First-principles data

orthorhombic YAgHfS4 (space group Imma, #74), (001) surface plane, terminated by Hf2S4 over Ag, from the bulk band edges | DFT (r2SCAN) | electron affinity χ: 4.8 eV
cubic double perovskite Ba2YBiO6, (111) surface plane, terminated by half a layer of Bi over BaO3, from the bulk band edges | DFT (r2SCAN) | electron affinity χ: 2.0 eV
BiZrO4 (space group P-1), (001) surface, ending in O over BiO, from the bulk band edges | hybrid DFT (HSE06) | electron affinity χ: 4.5 eV
rhombohedral Ba3GdInS6 (space group R-3c, #167), (10-11) surface plane, terminated by half a layer of In over S, from the bulk band edges | r2SCAN+rVV10 | electron affinity χ: 3.0 eV
pekovite (SrSi2B2O8), (001) surface plane, terminated by 2 Si over 3 O, from the bulk band edges | hybrid DFT (HSE06) | electron affinity χ: 1.3 eV
monoclinic Ba2InIrO6 (space group C2/m, #12), (20-1) surface plane, terminated by Ba over O, from the bulk band edges | DFT (r2SCAN) | electron affinity χ: 3.3 eV
tetragonal Al2SbAs (space group P-4m2, #115), (112) surface plane, terminated by Al over AlSbAs, from the bulk band edges | r2SCAN+rVV10 | electron affinity χ: 4.1 eV
tetragonal NaS2 (space group I-42d, #122), (001) surface plane, terminated by Na over 2 S and 2 S, from the bulk band edges | hybrid DFT (HSE06) | electron affinity χ: 1.9 eV
monoclinic CuBSeS (space group Cc, #9), (010) surface plane, terminated by S over B, from the bulk band edges | DFT (r2SCAN) | electron affinity χ: 3.4 eV
RbV3O8 (space group P21/m), (011) surface, ending in O over O and O, from the bulk band edges | DFT (r2SCAN) | electron affinity χ: 5.4 eV
Y2ZnO4 (space group C2/m), (311) surface, ending in 2 Y over ZnO4, from the bulk band edges | DFT (r2SCAN) | electron affinity χ: 1.6 eV
Ca5P8 (space group C2/m), (131) surface, ending in P over P and Ca5P4, from the bulk band edges | DFT (r2SCAN) | electron affinity χ: 3.0 eV
orthorhombic CsReO4, (001) surface plane, terminated by 2 O over Cs, from the bulk band edges | hybrid DFT (HSE06) | electron affinity χ: 2.2 eV
Bi2SeS2 (space group Immm), (101) surface, ending in half a plane of Se over S, from the bulk band edges | r2SCAN+rVV10 | electron affinity χ: 4.6 eV
monoclinic Sr2Co(BO3)2 (space group C2/m, #12), (001) surface plane, terminated by Sr over 2 O, from the bulk band edges | hybrid DFT (HSE06) | electron affinity χ: -0.1 eV
double perovskite Bi2NiMnO6 (space group P2_1/c, #14), (001) surface plane, terminated by BiO over O, from the bulk band edges | hybrid DFT (HSE06) | electron affinity χ: 3.5 eV
double perovskite Sr2MnMoO6 (space group P2_1/c, #14), (10-1) surface plane, terminated by O over O and O, from the bulk band edges | hybrid DFT (HSE06) | electron affinity χ: 3.6 eV
cubic MgCd3Se4 (space group P-43m, #215), (210) surface plane, terminated by half a layer of Cd over half a layer of Se, Mg (out of MgCd) and 2 Se, from the bulk band edges | r2SCAN+rVV10 | electron affinity χ: 4.3 eV
rhombohedral CuHPO4 (space group R-3, #148), (11-20) surface plane, terminated by O over PO, O and H, from the bulk band edges | hybrid DFT (HSE06) | electron affinity χ: 6.9 eV
cubic Mg3HgTe4 (space group P-43m, #215), (210) surface plane, terminated by half a layer of Mg over half a layer of Te, Mg (out of MgHg) and 2 Te, from the bulk band edges | r2SCAN+rVV10 | electron affinity χ: 4.6 eV
triclinic MgGe2O5 (space group P-1, #2), (110) surface plane, terminated by O over O, O and O, from the bulk band edges | hybrid DFT (HSE06) | electron affinity χ: 4.2 eV
tetragonal SiS2 (space group I-42d), (112) surface, ending in half a plane of S over Si, from the bulk band edges | DFT (r2SCAN) | electron affinity χ: 3.3 eV
triclinic GdAl22O34 (space group P-1, #2), (001) surface plane, terminated by GdO2 over 2 Al, from the bulk band edges | DFT (r2SCAN) | electron affinity χ: 2.8 eV
double perovskite LiLa2ReO6, (001) surface plane, terminated by 2 O over LiRe, from the bulk band edges | hybrid DFT (HSE06) | electron affinity χ: 4.6 eV
tetragonal Pb3SnTe4 (space group P4/mmm, #123), (111) surface plane, terminated by PbTe over PbTe and PbTe, from the bulk band edges | hybrid DFT (HSE06) | electron affinity χ: 3.6 eV
monoclinic SrAg2MnV2O8 (space group C2/c, #15), (001) surface plane, terminated by half a layer of SrO2 over V, O, AgO, O, Mn, O, AgO, O, V, SrO2 and V, from the bulk band edges | hybrid DFT (HSE06) | electron affinity χ: 2.3 eV
orthorhombic LuAlO3 (space group Imma, #74), (121) surface plane, terminated by 2 O over O, from the bulk band edges | hybrid DFT (HSE06) | electron affinity χ: 1.5 eV
monoclinic C16H14CaN2O4 (space group C2/c, #15), (010) surface plane, terminated by 2 H over 2 H and C2N2, from the bulk band edges | hybrid DFT (HSE06) | electron affinity χ: 2.6 eV
monoclinic SrCu(OH)4·H2O (space group P2/c, #13), (10-1) surface plane, terminated by H over half a layer of O and Cu, from the bulk band edges | DFT (r2SCAN) | electron affinity χ: 3.1 eV
orthorhombic Cd3ZnO4 (space group Pmn2_1, #31), (010) surface plane, terminated by O over CdZnO, from the bulk band edges | DFT (r2SCAN) | electron affinity χ: 5.8 eV
tetragonal MgZnO2 (space group I-42d, #122), (102) surface plane, terminated by MgZnO2 over MgZnO2, from the bulk band edges | hybrid DFT (HSE06) | electron affinity χ: 3.1 eV
monoclinic Cu2HfTe3 (space group C2/m, #12), (40-1) surface plane, terminated by Te over Cu, from the bulk band edges | DFT (r2SCAN) | electron affinity χ: 4.3 eV